Simulation summary

- Zr2Mo [P-3m1, #164], keeping the Ta2Mo lattice: HSE calculated band-gap energy 0.00 eV
- TlHSe [I4mm, #107]: HSEsol calculated band-gap energy 1.94 eV